First-principles data

[r2SCAN] Na1 P1 Se3 in C2/m, no. 12, (1 1 0) facet, 12.0 Å film: CBM depth below vacuum = 4.1 eV
[LDA] orthorhombic Cu₂GeSe₃, (0 1 0) facet, 11.7 Å film: workfunction = 5.0 eV